Computed values

PBEsol ΔSCF on HSE06 geometries predicts that an O atom (bonded to 1 H at 0.97 Å, 2 Al at 1.90 to 1.92 Å and 1 Zn at 2.22 Å; bonded to the added H; 0.4 Å into the amorphous Al2O3 from the interface) at N on O's site with added H (charge +5; spin moment 1 μB; 1.1 Å into the amorphous InGaZn4O7 from the interface) in a stack of a-Al₂O₃-coated a-InGaZn₄O₇ (remark: atoms' shifts narrowly missed their lab check; one small model of the interface; the mean of any spin-split line; includes a wider rearrangement of the stack; atoms move off their sites) has a ΔE_B(O 1s) referenced to the average line position inside the a-Al₂O₃ layer without the defect of 2.39 eV. r²SCAN ΔSCF on r²SCAN+rVV10 geometries predicts that an O atom (bonded to C and Hf, and to Al of the surface) of intact adsorbed Hf(MeCp)2Me(OMe) on a-Al₂O₃ functionalized with OH at 7.2 groups/nm² (coverage 0.45 per nm²) (remark: not checked against measurements; one small patch, and a learned potential made the glass; the surface is metastable, as it has a lower form; a bond of the surface opens) has a core-level O 1s binding-energy shift (relative to O bonded to C and Hf in gaseous Hf(MeCp)2Me(OMe)) of 0.30 eV, an initial-state part of the O 1s shift (relative to O bonded to C and Hf in gaseous Hf(MeCp)2Me(OMe)) of 0.66 eV and a final-state (screening) part of the O 1s shift (relative to O bonded to C and Hf in gaseous Hf(MeCp)2Me(OMe)) of -0.36 eV. PBEsol ΔSCF on HSE06 geometries predicts that an O atom (bonded to 1 H at 0.97 Å and 3 Al at 1.91 to 1.99 Å; bonded to the added H; 4.6 Å into the amorphous Al2O3 from the interface) at an O vacancy with added H and F (charge +2; 1.5 Å into the amorphous Al2O3 from the interface) in a stack of amorphous Al2O3 on amorphous In3GaZn2O8 (remark: atoms' shifts narrowly missed their lab check; one small model of the interface; includes a wider rearrangement of the stack) has a ΔE_B(O 1s) referenced to the average line position inside the a-Al₂O₃ layer without the defect of 2.25 eV, an initial-state part of ΔE_B(O 1s) w.r.t. the mean E_B of interior sites in amorphous Al₂O₃ with the defect absent of 1.84 eV and a final-state shift ΔE_FS(O 1s) vs. the mean line inside a-Al₂O₃ without the defect of 0.41 eV. r²SCAN ΔSCF on r²SCAN+rVV10 geometries predicts that an O atom (in C11H10Co2O5; bonded to C; O-C 1.14 Å) of the adsorbed product of the step CCTBA → CO* + C11H10Co2O5* (CCTBA dissociates at its Co-C bond) on bare Co(0001) (coverage 1.19 per nm²) (remark: not checked against measurements; the product may have lower forms; a charge-transfer final state, so the main line may lie higher) has a ΔE_B(O 1s) + Φ(adsorbate-free surface), relative to gaseous Co2(CO)6(HC≡CtBu), O bonded to C of -1.84 eV and a final-state (screening) part of the O 1s shift (relative to O bonded to C in gaseous CCTBA, after adding the adsorbate-free surface's work function) of -2.01 eV. r²SCAN ΔSCF gives an O atom (neighbours Ga at 1.95 Å (which has 5 O), Ga at 2.01 Å (6 O), In at 2.07 Å (5 O), Ga at 2.26 Å (4 O); 2.57 Å from the defect) at interstitial H (charge -1; as H on metal; nearest metals Ga at 1.6 Å, In at 2.1 Å, Ga at 3.0 Å, Ga at 3.0 Å and Ga at 3.3 Å) in amorphous In-Ga oxide (In:Ga = 1:5) (remark: not checked against measurements; a learned potential made the glass; usually not the lowest form at this charge; without the cell's charged background, about 0.2 eV higher per unit of positive charge) an E_B(O 1s) − ⟨E_B(O 1s, defect-free film)⟩ of -0.88 eV. PBEsol ΔSCF on r²SCAN geometries gives an O atom (bonded to 1 Al at 1.93 Å, 2 Hf at 2.10 to 2.16 Å and 1 Mo at 2.33 Å; bonded to the added Al; 1.6 Å into the monoclinic HfO2(010) from the electrode's outer plane) at Al on Mo's site (in the electrode's outer plane) in a stack of monoclinic HfO₂(010) film contacted on both sides by Mo(110) (remark: atoms' shifts narrowly missed their lab check; one small model of the interface) an O 1s binding energy shift with respect to the same atom without the defect of 0.15 eV, an initial-state O 1s binding energy shift relative to the same atom in the defect-free structure of 0.08 eV and an O 1s chemical shift due to final-state effects, relative to the same atom in the defect-free system of 0.07 eV. r²SCAN ΔSCF on r²SCAN+rVV10 geometries predicts that an O atom (in O3Ru; bonded to Ru) of reacted RuO4 (split into O2Ru (on Ge and Si), O (on Si) and O (on Ge and Si)) on Si₀.₅Ge₀.₅(100) surface with OH bound to the Si atom and H to the Ge atom of each dimer, on alternating sides of the row (coverage 0.82 per nm²) (remark: not checked against measurements; one random arrangement of the alloy; other products may be lower; less sure, as electrons probably drifted into a level that the hole pulls down) has an O 1s XPS chemical shift referenced to the O atom bonded to Ru in the free RuO₄ molecule of -4.64 eV and a screening contribution to the O 1s binding energy shift with respect to O bound to Ru in gaseous RuO₄ of -2.99 eV. r²SCAN ΔSCF predicts that an O atom (neighbours Ga at 1.93 Å (which has 5 O), Ga at 1.99 Å (5 O), In at 2.26 Å (6 O), In at 2.27 Å (6 O); 1.67 Å from the defect) at an O vacancy (charge +2; the missing O was bonded to 3 Ga; nearest metals Ga at 1.6 Å, Ga at 2.1 Å, Ga at 2.7 Å, Ga at 2.7 Å and In at 3.2 Å) in amorphous InGaZnO₄ cooled from the melt at 3 K/ps (remark: not checked against measurements; a learned potential made the glass; includes a lasting rearrangement of the glass; without the cell's charged background, about 0.2 eV higher per unit of positive charge) has an E_B(O 1s) − ⟨E_B(O 1s, defect-free film)⟩ of 0.01 eV. r²SCAN ΔSCF predicts that the Ge(Zr)–Ca(Zr) pair in monoclinic ZrO₂ (charge -2, atom: O with 1 Ge at 1.82 Å, 1 Zr at 2.10 Å and 1 Ca at 2.34 Å, 1.8 Å from the defect) (remark: such values missed their lab check) has a ΔE_B(O 1s) relative to the same site in the perfect lattice of -0.53 eV, an O 1s BE shift referenced to the mean over O sites in the pristine host of -0.76 eV, an initial-state O 1s binding-energy shift with respect to the corresponding site in the pristine crystal of -0.65 eV and a final-state contribution to the O 1s core-level shift relative to the same site in the perfect crystal of 0.12 eV. r²SCAN ΔSCF on r²SCAN+rVV10 geometries gives a surface O atom (bonded to 2 La, and to Ta of the adsorbate; 0.2 Å below the adsorbate-free surface's top heavy atom) beside the adsorbed product of the step O-Ta(NtBu)(NEt2)2* + H2O → O-Ta(NtBu)(NEt2)(OH)* + HNEt2 (earlier: Ta(NtBu)(NEt2)3 binds at O-H and loses NEt2 as HNEt2) on hydroxylated (0001) surface of hexagonal La₂O₃ with 10.0 OH groups per nm² (coverage 0.83 per nm²) (remark: its lab check passed, but had no case like this; one of several forms of this termination; the surface is metastable, as it has a lower form; the substrate's O line converged slowly; the product may have lower forms; a little less sure, as it converged slowly) a binding energy offset of the oxygen 1s photoemission peak from the substrate's own peak of 0.94 eV and a core-hole screening contribution to the O 1s BE shift relative to the substrate signal of 0.26 eV. r²SCAN ΔSCF gives Mg on Ti's site next to a vacancy of O in rutile TiO2 (P42/mnm) (charge 0, atom: O with 2 Ti at 1.85 to 1.87 Å and 1 Mg at 1.94 Å, 1.9 Å from the defect) (remark: such values missed their lab check) an O 1s binding energy shift with respect to the pristine bulk of -0.13 eV, an initial-state component of the oxygen 1s XPS chemical shift, referenced to the defect-free host of -0.33 eV and a final-state contribution to the O 1s core-level shift relative to the perfect crystal of 0.20 eV. HSE06 ΔSCF on r²SCAN geometries predicts that an O atom (of a hydroxyl; neighbours Ga at 1.95 Å (which has 5 O), Ga at 2.06 Å (5 O), In at 2.39 Å (6 O); H at 0.973 Å; 0.97 Å from the defect) at interstitial H (charge +1; as a hydroxyl; nearest metals Ga at 2.3 Å, Ga at 2.4 Å, In at 2.8 Å, Ga at 3.0 Å and Ga at 3.0 Å) in amorphous In-Ga oxide (In:Ga = 1:2) (remark: a learned potential made the glass; without the cell's charged background, about 0.2 eV higher per unit of positive charge) has an E_B(O 1s) − ⟨E_B(O 1s, defect-free film)⟩ of 1.66 eV. r²SCAN ΔSCF gives an O atom (neighbours In at 2.11 Å (which has 6 O), In at 2.11 Å (5 O), In at 2.17 Å (6 O), In at 2.58 Å (4 O); 3.72 Å from the defect) at an O vacancy holding one H (charge -1; as H on metal; the missing O was bonded to 2 In and 2 Zn; nearest metals Zn at 1.9 Å, In at 2.2 Å, In at 2.3 Å, Zn at 2.3 Å and Zn at 3.0 Å) in a-InGaZnO (In:Ga:Zn = 3:1:1) (remark: not checked against measurements; a learned potential made the glass; it may ionize in a larger cell; metals trap two of the electrons, and in HSE06 such forms are almost never as stable as charge +1; without the cell's charged background, about 0.2 eV higher per unit of positive charge) an E_B(O 1s) − ⟨E_B(O 1s, defect-free film)⟩ of -0.22 eV. r²SCAN ΔSCF gives an O atom (of a hydroxyl; neighbours Zn at 1.96 Å (which has 3 O), In at 2.12 Å (6 O); H at 0.984 Å; 0.98 Å from the defect) at interstitial H (charge -1; as a hydroxyl; nearest metals Zn at 2.3 Å, Zn at 2.3 Å, Zn at 2.6 Å, Zn at 2.7 Å and In at 2.8 Å) in a-InGaZnO (In:Ga:Zn = 1:3:6) (remark: a learned potential made the glass; metals trap two of the electrons, and in HSE06 such forms are almost never as stable as charge +1; without the cell's charged background, about 0.2 eV higher per unit of positive charge) an E_B(O 1s) − ⟨E_B(O 1s, defect-free film)⟩ of 0.36 eV. HSE06 ΔSCF predicts that an added O atom (bonded to 2 Si at 1.61 to 1.62 Å with an angle of 157°; 4.1 Å into the amorphous SiO2 from the interface) at interstitial O (charge -1; spin moment 1 μB; 4.1 Å into the amorphous SiO2 from the interface) in a stack of SiO₂/Si(001) (biaxial strain: 1.5%, compressive) (remark: atoms' shifts narrowly missed their lab check; one small model of the interface; the mean of any spin-split line; includes a wider rearrangement of the stack; atoms move off their sites; a lower structure may be missing; not converged with the cell's size) has a ΔE_B(O 1s) referenced to the average line position inside the a-SiO₂ layer without the defect of -0.57 eV. LAK ΔSCF on r²SCAN geometries predicts that an O atom (neighbours In at 2.15 Å (which has 5 O), In at 2.16 Å (6 O), In at 2.18 Å (6 O), In at 2.42 Å (5 O); 2.75 Å from the defect) at an O vacancy (charge 0; the missing O was bonded to 4 In; nearest metals In at 1.8 Å, In at 1.9 Å, In at 2.2 Å, In at 2.9 Å and In at 3.5 Å) in amorphous-phase In₂O₃ (remark: not checked against measurements; a learned potential made the glass; it may ionize in a larger cell) has an E_B(O 1s) − ⟨E_B(O 1s, defect-free film)⟩ of -0.04 eV. r²SCAN ΔSCF on HSE06+D3(BJ) geometries gives an O atom (bonded to 3 Si at 1.76 to 1.78 Å; 5.0 Å from the defect's centre; 5.9 Å into the amorphous SiO2 from the interface) at an O vacancy (charge +2; 2.7 Å into the amorphous SiO2 from the interface) in a stack of monolayer MoS₂ capped with amorphous SiO₂ (remark: atoms' shifts narrowly missed their lab check; one small model of the interface; atoms move off their sites; not converged with the cell's size) a ΔE_B(O 1s) referenced to the average line position inside the a-SiO₂ layer without the defect of 3.24 eV. PBEsol ΔSCF on HSE06 geometries gives an O atom (bonded to 4 Hf at 2.04 to 2.41 Å; 2.6 Å from the defect's centre; 3.4 Å into the amorphous HfO2 from the interface) at an O vacancy (charge 0; 2.7 Å into the amorphous HfO2 from the interface) in a stack of Si(001)–HfO₂ interface (remark: atoms' shifts narrowly missed their lab check; one small model of the interface) a ΔE_B(O 1s) referenced to the average line position inside the a-HfO₂ layer without the defect of -0.24 eV, an initial-state part of ΔE_B(O 1s) w.r.t. the mean E_B of interior sites in amorphous HfO₂ with the defect absent of -0.03 eV and a final-state shift ΔE_FS(O 1s) vs. the mean line inside a-HfO₂ without the defect of -0.21 eV. HSE06 ΔSCF gives an O atom (bonded to 2 Si at 1.62 to 1.66 Å with an angle of 137°; 3.0 Å from the defect's centre; 0.8 Å into the amorphous SiO2 from the Si0.75Ge0.25/SiO2 interface at the channel's lower face) at a Si dangling bond (backed by two Ge and one O) with added OH (charge 0; 0.4 Å into the amorphous SiO2 from the Si0.75Ge0.25/SiO2 interface at the channel's lower face) in a stack of HfO₂/SiO₂/Si₀.₇₅Ge₀.₂₅(001) (channel strained to Si) (remark: atoms' shifts narrowly missed their lab check; one small model of the interface; the alloy is an ordered stand-in) an O 1s binding energy shift with respect to the same atom without the defect of 0.23 eV. PBEsol ΔSCF on HSE06 geometries gives an O atom (bonded to 1 Zn at 1.93 Å, 2 Ga at 1.99 to 2.10 Å and 1 In at 2.14 Å; 2.4 Å from the defect's centre; 3.9 Å into the amorphous InGaZnO4 from the interface) at an O vacancy (charge 0; 3.9 Å into the amorphous InGaZnO4 from the interface) in a stack of a-Al₂O₃-coated a-InGaZnO₄ (remark: atoms' shifts narrowly missed their lab check; one small model of the interface; includes a wider rearrangement of the stack) an O 1s binding energy shift with respect to the same atom without the defect of -0.16 eV, an initial-state O 1s binding energy shift relative to the same atom in the defect-free structure of 0.24 eV and an O 1s chemical shift due to final-state effects, relative to the same atom in the defect-free system of -0.40 eV. LAK ΔSCF on r²SCAN geometries predicts that an O atom (neighbours Zn at 2.04 Å (which has 5 O), In at 2.11 Å (6 O), In at 2.18 Å (3 O), In at 2.23 Å (6 O); 3.4 Å from the defect) at an O vacancy (charge 0; the missing O was bonded to 2 In and 2 Zn; nearest metals In at 1.4 Å, Zn at 1.7 Å, In at 2.6 Å, Zn at 2.7 Å and Zn at 3.0 Å) in amorphous In-Zn-O with In:Zn = 1:1 (remark: not checked against measurements; a learned potential made the glass; it may ionize in a larger cell) has an E_B(O 1s) − ⟨E_B(O 1s, defect-free film)⟩ of -0.03 eV. LAK ΔSCF on r²SCAN geometries predicts that an O atom (neighbours In at 2.12 Å (which has 6 O), In at 2.16 Å (6 O), In at 2.17 Å (6 O), In at 2.26 Å (5 O)) in a-InGaZnO (In:Ga:Zn = 4:1:1) (defect-free, quenched sample 5) (remark: not checked against measurements; a learned potential made the glass) has an E_B(O 1s) − ⟨E_B(O 1s, defect-free film)⟩ of 0.10 eV. r²SCAN ΔSCF on r²SCAN+rVV10 geometries predicts that an O atom (in CHO2; bonded to C, and to Hf of the surface; one of 2 alike) of reacted HCOOH (split into CHO2 (on Hf) and H (on O)) on bare monoclinic HfO2(001) (coverage 0.95 per nm²) (remark: not checked against measurements; the surface is metastable, as it has a lower form; other products may be lower) has an O 1s XPS chemical shift referenced to the O atom bonded to C in the free HCOOH molecule of -0.55 eV, an initial-state term of ΔE_B(O 1s) relative to O attached to C in HCOOH gas of 1.55 eV and a screening contribution to the O 1s binding energy shift with respect to O bound to C in gaseous HCOOH of -2.10 eV. r²SCAN ΔSCF predicts that an O atom (of a hydroxyl; neighbours In at 2.22 Å (which has 6 O), In at 2.25 Å (6 O), In at 2.37 Å (6 O); H at 0.983 Å; 0.98 Å from the defect) at interstitial H (charge +1; as a hydroxyl; nearest metals In at 2.7 Å, In at 2.8 Å, Zn at 2.8 Å, In at 2.9 Å and In at 3.1 Å) in amorphous In-Zn-O with In:Zn = 2:1 (remark: a learned potential made the glass; without the cell's charged background, about 0.2 eV higher per unit of positive charge) has an E_B(O 1s) − ⟨E_B(O 1s, defect-free film)⟩ of 1.42 eV.